At the r²SCAN+rVV10 level, the reaction O-H* + SiMe2(nOct)(NMe2) → O-SiMe2(nOct)* + HNMe2 (SiMe2(nOct)(NMe2) = (dimethylamino)dimethyl(octyl)silane) on amorphous HfO2 with 6.7 OH per nm² (2.39 nm² cell) (remark: this method missed its lab check on barriers; a lower path may exist; includes a rearrangement of the surface; one patch of a glass that a learned potential made) shows an energy barrier with respect to the adsorbed state of 1.44 eV.